When YPt5As (space group P4/mmm) is calculated with GGA-PBEsol, the average DOS within approximately ±0.2 eV of the Fermi level is 0.271 states/eV per atom, the VRH shear modulus G is 67.46 GPa, the VRH Young's modulus is 182.0 GPa, the C11 is 275.6 GPa, the C12 is 184.0 GPa and the C13 is 148.3 GPa.
We ran OFR2 on TaPt6Sn (space group P4/mmm) and found that its average DOS within approximately ±0.2 eV of the Fermi level is 0.522 states/eV per atom.
When Rh7Sn3 (space group C2/m) (uniaxial strain ∥ [010]: +3%, transverse dimensions constant) is calculated with WC, the average DOS within approximately ±0.2 eV of the Fermi level is 0.771 states/eV per atom.
We ran mBEEF on Ta2Nb3 (space group I4/mmm) (on the lattice of Ta2Mo3) and found that its average DOS within approximately ±0.2 eV of the Fermi level is 1.286 states/eV per atom.
We ran MVS on Cr8Ir (space group I4/mmm) (+1.5% strain applied along the [001] axis) and found that its average DOS within approximately ±0.2 eV of the Fermi level is 0.994 states/eV per atom.
We ran r2SCAN+SOC on AgInSn (space group C2/m) (+2% strain applied along the [001] axis) and found that its average DOS within approximately ±0.2 eV of the Fermi level is 0.439 states/eV per atom.
When NbPtCu4 (space group F-43m) (biaxially strained by +2.4% in the (001) plane) is calculated with DFT-LDA, the average DOS within approximately ±0.2 eV of the Fermi level is 0.603 states/eV per atom.
When L12 HfPt3 (space group Pm-3m) is calculated with GGA-PBEsol, the average DOS within approximately ±0.2 eV of the Fermi level is 0.065 states/eV per atom, the VRH shear modulus G is 125.7 GPa, the VRH Young's modulus is 324.4 GPa, the C11 is 393.5 GPa, the C12 is 191.0 GPa and the C44 is 145.2 GPa.
When SiSe2 (space group P6_3/mmc) is calculated with PBEsol+D3(BJ) (remark: doubtful), the average DOS within approximately ±0.2 eV of the Fermi level is 0.369 states/eV per atom.
When Rb2TiCl5 (space group P4/mmm) is calculated with r²SCAN, the average DOS within approximately ±0.2 eV of the Fermi level is 0.303 states/eV per atom, the spin polarization around the Fermi energy is 100 % and the largest atomic spin magnetic moment is 0.875 μ_B.
We ran rev-vdW-DF2 on NbTaS2Se2 (space group C2/m) and found that its average DOS within approximately ±0.2 eV of the Fermi level is 0.542 states/eV per atom.
When Sc4O (space group Cmce) is calculated with GGA-PBEsol, the average DOS within approximately ±0.2 eV of the Fermi level is 1.587 states/eV per atom.
When Ga3AlBSb5 (space group R3m) is calculated with HSE, the average DOS within approximately ±0.2 eV of the Fermi level is 0.024 states/eV per atom.
When BaIrSiO6 (space group P312) is calculated with rev-vdW-DF2, the average DOS within approximately ±0.2 eV of the Fermi level is 0.649 states/eV per atom, the spin polarization around the Fermi energy is 27.47 % and the largest atomic spin magnetic moment is 0.796 μ_B.
When Zr3Pt2Si4 (space group C2/m) (biaxially strained by -0.75% in the (010) plane) is calculated with TASK, the average DOS within approximately ±0.2 eV of the Fermi level is 0.248 states/eV per atom.
When CsCl-type TiRu is calculated with AM05, the average DOS within approximately ±0.2 eV of the Fermi level is 0.253 states/eV per atom and the Fermi velocity averaged over the Fermi surface is 7.376 10⁵ m/s.